Calculated properties

The (101) facet of SrAgSF in P4/nmm, no. 129 (terminated by S over AgF) was studied in DFT (r2SCAN), where its outer atoms move out from slab middle (S) equals -0.03 Å.
Within DFT (r2SCAN), the (10-14) surface of SrZr4(PO4)6 in R-3 (ending in O over ZrO) is found to have an outer atoms move out from slab middle (O) of -0.03 Å.
Within r²SCAN+U, the (010) facet of CoNbO₄ in C2/m, no. 12 (terminated by CoNbO₄ over CoNbO₄) is found to have an outer atoms move out from slab middle (Co) of -0.05 Å and an outer atoms move out from slab middle (Nb) of -0.10 Å.
Within DFT (r2SCAN), the (110) facet of Nb₃Si in I4̄, no. 82 (terminated by Nb over Nb and Nb) is found to have an outer atoms move out from slab middle (Nb) of -0.26 Å.
Within r²SCAN+rVV10, the (101) facet of Bi₂In₄S₉ in P2₁/m, no. 11 (terminated by Bi over S) is found to have an outer atoms move out from slab middle (Bi) of -0.21 Å.
The (010) facet of CaNiGa₂ in Cmcm, no. 63 (terminated by Ca over 2 Ga) was studied in DFT (r2SCAN), where its outer atoms move out from slab middle (Ca) equals -0.22 Å.
Within r²SCAN+rVV10, the (100) surface of LaAuSe2 in Pbcm (ending in half a plane of Au over Se) is found to have an outer atoms move out from slab middle (Au) of -0.28 Å.
Within DFT (r2SCAN), the (110) facet of VRh in Cmmm, no. 65 (terminated by Rh over V) is found to have an outer atoms move out from slab middle (Rh) of -0.08 Å.
The (101̄0) facet of La₃AlVS₇ in P6₃, no. 173 (terminated by S over S and La) was studied in DFT (r2SCAN), where its outer atoms move out from slab middle (S) equals -0.23 Å.
The (001) facet of Ti₄IrAg in P4/mmm, no. 123 (terminated by half a plane of Ag over Ti) was studied in DFT (r2SCAN), where its outer atoms move out from slab middle (Ag) equals -0.07 Å.
The (101) facet of ThZn₄ in I4/mmm, no. 139 (terminated by Zn over Zn and Th) was studied in DFT (r2SCAN), where its outer atoms move out from slab middle (Zn) equals -0.01 Å.
Within DFT (r2SCAN), the (100) facet of YRh₄B₄ in P4₂/nmc, no. 137 (terminated by B over half a plane of Rh and YRh₂B₂) is found to have an outer atoms move out from slab middle (B) of -0.48 Å.
The (221) facet of Co₃Pt₅ in Cmmm, no. 65 (terminated by Co₃Pt₅ over Co₃Pt₅) was studied in DFT (r2SCAN), where its outer atoms move out from slab middle (Pt) equals -0.01 Å and its outer atoms move out from slab middle (Co) equals -0.08 Å.
Within r²SCAN+rVV10, the (101̄1) facet of beta-KBiSe₂ (terminated by half a plane of K over Se) is found to have an outer atoms move out from slab middle (K) of -0.09 Å.
The (001) facet of BiMoO₄F in C2/m, no. 12 (terminated by Bi over O₂F) was studied in DFT (r2SCAN), where its outer atoms move out from slab middle (Bi) equals -0.09 Å.
Within DFT (r2SCAN), the (101) facet of SrGaH₅ in Pnma, no. 62 (terminated by half a plane of H over 2 H, GaH, half a plane of H and Ga) is found to have an outer atoms move out from slab middle (H) of -0.54 Å.
Within DFT (r2SCAN), the (101̄0) facet of YGa₂ in P6/mmm, no. 191 (terminated by half a plane of Y over Ga) is found to have an outer atoms move out from slab middle (Y) of -0.19 Å.
Within r²SCAN+rVV10, the (510) surface of SbF5 in C2/c (ending in F (out of 5 F) over 2 F (out of 5 F), 3 F (out of 5 F), 2 Sb, 4 F (out of 5 F) and 5 F) is found to have an outer atoms move out from slab middle (F) of 0.01 Å.
The (011) facet of Y₅ScIn₆ in Immm, no. 71 (terminated by half a plane of Y over In, Y and In) was studied in DFT (r2SCAN), where its outer atoms move out from slab middle (Y) equals -0.38 Å.
The (100) facet of tin (Sn) in Fm3̄m, no. 225 (terminated by Sn over Sn) was studied in DFT (r2SCAN), where its outer atoms move out from slab middle (Sn) equals -0.12 Å.
The (101̄1) facet of KScO₂ in R3̄m, no. 166 (terminated by half a plane of K over O) was studied in DFT (r2SCAN), where its outer atoms move out from slab middle (K) equals 0.69 Å.
Within DFT (r2SCAN), the (001) surface of NbSiSb in P4/nmm (ending in Sb over Nb) is found to have an outer atoms move out from slab middle (Sb) of 0.07 Å.
Within DFT (r2SCAN), the (103) facet of ThCr2Si2-type HoIr₂Si₂ (terminated by Ir over Si) is found to have an outer atoms move out from slab middle (Ir) of -0.28 Å.
Within DFT (r2SCAN), the (100) facet of CaTi2O4-type magnesium aluminate (terminated by MgAl₂O₄ over MgAl₂O₄) is found to have an outer atoms move out from slab middle (Mg) of -0.10 Å and an outer atoms move out from slab middle (Al) of -0.20 Å.